formula & symmetry & functional & remark & effective mass of electrons [m_0] \\
\hline
LiScIrSb & F4̄3m, cubic & vdW-DF3-opt2 & - & 0.51 \\
CsYSnCl₆ & P312, trigonal & HSE12s & - & 1.89 \\
Al₃PAs₂ & P6₃mc, hexagonal & DFT (PBEsol) & - & 0.38 \\
HgTeSe₂ & C2/m, monoclinic & DFT-LDA & doubtful: the gap is so narrow that the bands may be inverted & 0.23 \\